DFT results

Ni5(PO4)4 (No. 2); r2SCAN+U; largest atomic moment 1.72 μB; magnetisation 0.00 T; lead of parallel spins over the best other order -3 meV per magnetic atom
Fe2Pt (No. 141); r²SCAN; volume 13 Å³/atom
BaPtH6 (R-3m); r²SCAN; mass that the first step gives off as H2 0.60 %
AsS2 (P21); r2SCAN+rVV10; density 3.39 g/cm³; energy above competing phases 18 meV/atom; cohesive energy 3.20 eV/atom